Simulation summary

Al substituting for Hf in a stack of amorphous HfO$_{2}$ sandwiched between TiN(001) electrodes, 8.8 angstrom from the electrode's outer atomic plane at interface no. 2, inside non-crystalline HfO$_{2}$, bonding partners 6 O, 8.6×10¹³ per square centimetre
functional: HSE06
remark: one site in one model; a hybrid's energy for a metal is a doubtful reference; not checked against measurements
defect formation energy with E$_{F}$ at the electrode's Fermi level, referenced to bulk fcc Al and hcp Hf: 1.08 eV